According to DFT-r2SCAN, orthorhombic Mg5Rh14B10(110) surface in Fmmm, orthorhombic has a γ_surf of 1.80 J m-2.
According to DFT-r2SCAN, the (110) surface of Ba8Sr7TcO2(O2)15 in P1 (remark: may be polar) has a γ_surf of 0.51 J m-2.
According to DFT-r2SCAN, cubic TiTaRe2(331) surface in Fm-3m, cubic has a γ_surf of 3.50 J m-2.
At the DFT-r2SCAN level, the (10-12) surface of ScMgIn in P63/mmc shows a γ_surf of 1.14 J m-2.
According to DFT-r2SCAN, the (0001) surface of AlGeTe3 in P-31m has a γ_surf of 0.03 J m-2.
According to r2SCAN+rVV10, trigonal BiIr2O6(0001) surface in P-31m, trigonal (remark: may be polar) has a γ_surf of 0.95 J m-2.
At the DFT-r2SCAN level, orthorhombic Ba4Sn3O10(001) surface in Cmce, orthorhombic shows a γ_surf of 0.85 J m-2.
At the r2SCAN+rVV10 level, the (11-20) surface of Sc6IrSb2 in P-62m shows a γ_surf of 1.25 J m-2.
At the DFT-r2SCAN level, the (100) surface of AgFeS2 in I-42d (remark: may be polar) shows a γ_surf of 0.73 J m-2.
At the DFT-r2SCAN level, orthorhombic Mg15ZrSi16O48(111) surface in Cmm2, orthorhombic (remark: may be polar) shows a γ_surf of 0.89 J m-2.
At the DFT-r2SCAN level, tetragonal Zn3BeO4(102) surface in I-42m, tetragonal shows a γ_surf of 1.20 J m-2.
At the DFT-r2SCAN level, trigonal LiY3Zn2(01-12) surface in P-3m1, trigonal shows a γ_surf of 1.15 J m-2.
At the DFT-r2SCAN level, orthorhombic Pt2PdSi(041) surface in Cmcm, orthorhombic shows a γ_surf of 1.59 J m-2.
According to r2SCAN+U, triclinic Cu3Nb2O8(112) surface in P-1, triclinic has a γ_surf of 0.81 J m-2.
According to DFT-r2SCAN, triclinic CrZr15O32(03-2) surface in P1, triclinic (remark: may be polar) has a γ_surf of 1.21 J m-2.
According to r2SCAN+rVV10, tetragonal PbSbO2I(105) surface in I4mm, tetragonal has a γ_surf of 0.41 J m-2.